## TiSnPtTe₆ (R3)
LDA results
calculated band gap: 0.0 eV

## ordered SbScSe₁.₅Te₁.₅ (R3m), -1.5% biaxial strain in (0001), no Poisson relaxation
HSE06+D3 results
calculated band gap: 0.7 eV

## Cd₄SnSTe₄ (R3̄m)
r2SCAN results
formation energy per atom: -0.4 eV per atom

## FeIr₄AgGa₂ (P4/mmm)
MACE-MPA-0 (machine-learned potential) results
remark: doubtful: it relaxed to a cell whose proportions differ from the given one's by over 8%
cell volume per atom: 15 Å³ per atom

## NaLiRaSnTe₄ (I4̄)
HSE06 results
formation energy per atom: -1.0 eV per atom

## Ti₅Si (Cmmm)
PBEsol results
remark: doubtful: it relaxed to a cell whose proportions differ from the given one's by over 8%
elastic-constant Debye temperature TD: 405.5 K

## rhombohedral BiAlO3 (R3c), +0.5% biaxial strain in the (11-20) plane
PET-MAD-S 1.6 (machine-learned potential) results
cell volume per atom: 11 Å³ per atom

## Ge5Se7 (C2/m), +1% uniaxial strain along [100]
WC results
calculated band gap: 0.0 eV

## BeZnTe₂ (Pm), Pm-type order, 50% pairs of dissimilar atoms
HSE06 results
remark: doubtful: it includes the strain energy of another functional's geometry
energy relative to the Pna21 ordering: 13.57 meV atom⁻¹

## C2Cl4N3P (Cmcm), -3% uniaxial strain along [001]
LDA results
remark: doubtful
average electron effective mass: 4.85 m₀

## AgIn (P6/mmm)
PBEsol results
cell volume per atom: 22 Å³ per atom

## MnNi₂Al₄ (R3̄m)
HISS results
calculated band gap: 0.0 eV

## Mg₄Pd₃Cd (R3̄m)
optB86b-vdW results
average DOS within approximately ±0.2 eV of the Fermi level: 0.357 states/eV per atom

## C₃H₅NS₂ (P1̄)
PBE0 results
calculated minimum direct energy gap: 4.759 eV

## ordered HgS₀.₂₅Se₀.₅Te₀.₂₅ (R3m)
PET-MAD-S 1.6 (machine-learned potential) results
cell volume per atom: 30 Å³ per atom

## MoSeTe (C2/m)
vdW-DF3-opt1 results
formation energy per atom: -0.3 eV per atom

## Fe₂Ru₉Cu (P4/mmm), +1.5% (001) biaxial strain
PBEsol results
cell volume per atom: 13 Å³ per atom

## PtNi₃SiGe (P6̄m2)
r2SCAN results
calculated band gap: 0.0 eV

## CdBiAsO₅ (P1̄), +1.5% (001) biaxial strain
PBEsol results
calculated minimum direct energy gap: 3.129 eV

## PtPd₅As (P4/mmm), -0.75% (001) biaxial strain
PBEsol results
average DOS within approximately ±0.2 eV of the Fermi level: 0.704 states/eV per atom
strain-induced change in total energy: 1.305 meV atom⁻¹
mean in-plane stress (negative in compression): -1.742 GPa

## tetragonal scheelite LuNbO₄
DSH+SOC results
calculated band gap: 6.7 eV

## KNa₂Cl₃ (P3̄m1)
HSE06 results
calculated minimum direct energy gap: 6.366 eV

## Li₄CdN₂ (C2/m), -2.4% (0001) biaxial strain
r2SCAN+D4 results
calculated band gap: 0.8 eV

## ZrSn2S6 (P-31m), P-31m order with 33% unlike pairs
HSE06+D3 results
cell volume per atom: 23 Å³ per atom

## MnFe₅Ni₂ (P4/mmm)
SOGGA results
remark: doubtful: it includes the strain energy of another functional's geometry
energy relative to the I4/mmm ordering: 15.43 meV atom⁻¹

## MgTiCdGa (Pmmm), -0.5% biaxial strain in the (010) plane
PBEsol results
cell volume per atom: 17 Å³ per atom

## GdAgS₂ (R3̄m)
r2SCAN results
average electron effective mass: 1.01 m₀

## Pd2Pb (P63/mmc), +2% biaxial strain in the (0001) plane, other dimensions held
r2SCAN results
remark: doubtful: the average over energy may be far from the value at the Fermi level itself, and can even change the other way
average DOS within approximately ±0.2 eV of the Fermi level: 0.500 states/eV per atom

## Mn₃Co₄Ga (Cmmm)
r2SCAN results
average DOS within approximately ±0.4 eV of the Fermi level: 0.813 states/eV per atom
spin polarization near EF: 24.80 %
largest local magnetic moment (spin contribution): 3.110 μB
energy relative to the P4/mmm ordering: 9.724 meV atom⁻¹

## PbGe₇SeTe₇ (Cm)
HSE06 results
calculated minimum direct energy gap: 0.725 eV

## NaBiTi2O6 (C2/m)
HSE06 results
formation energy per atom: -2.5 eV per atom

## Sc₆C₃N₂ (R3̄m)
r2SCAN results
formation energy per atom: -1.0 eV per atom